Task: estimate the HISS result for the (11-20) facet of V4InC2As (space group P-6m2) (thickness t = 4.5 Å).
Answer: calculated bandgap energy 0.00 eV